Simulation summary

compound & symmetry & system & functional & result \\
\hline
Cd4SSe2Te & R3m & +2% biaxial strain in the (10-10) plane, other dimensions held & r2SCAN & average nearest-neighbor distance 2.670 Å; min. Cd–1NN distance 2.571 Å; distance from Cd to its farthest first-shell neighbor 2.875 Å \\
RbInS2 & I-4m2, #119 & keeping the KInS2 lattice & r2SCAN & average nearest-neighbor distance 2.692 Å; average of the 8 shortest interatomic distances from the Rb site 3.365 Å \\
W2Rh & Fd-3m & on the lattice of Cr2Rh & PBEsol & average nearest-neighbor distance 2.466 Å; average of the 6 shortest interatomic distances from the W site 2.332 Å \\
RbLiCd3O4 & Cm & +1% uniaxial strain along [010], other dimensions held & HSE06 & average nearest-neighbor distance 2.188 Å; min. Li–1NN distance 1.976 Å; distance from Li to its farthest first-shell neighbor 2.120 Å \\
Zr4C3N & Pm-3m & on the lattice of Ti4C3N & r2SCAN & average nearest-neighbor distance 2.151 Å; average of the 6 shortest interatomic distances from the Zr site 2.151 Å \\
ordered Sc0.75In0.25N & Pmmm, #47 & (010)-plane biaxial strain: +2.4%, cell clamped out of plane & r2SCAN & average nearest-neighbor distance 2.279 Å; min. Sc–1NN distance 2.278 Å; distance from Sc to its farthest first-shell neighbor 2.338 Å \\
KSbS2 & C2/c, #15 & +1.5% [010] uniaxial strain, lateral dimensions fixed & r2SCAN & average nearest-neighbor distance 2.637 Å; min. S–1NN distance 2.438 Å; distance from S to its farthest first-shell neighbor 2.775 Å \\
ordered GeSe0.5Te0.5 & R3m, #160 & (0001)-plane biaxial strain: +3%, cell clamped out of plane & rev-vdW-DF2 & average nearest-neighbor distance 2.754 Å; min. Te–1NN distance 2.828 Å; distance from Te to its farthest first-shell neighbor 2.828 Å \\